[HSE06] ordered K0.5Na0.5O3 (space group P-1, #2): computed band-gap energy = 1.38 eV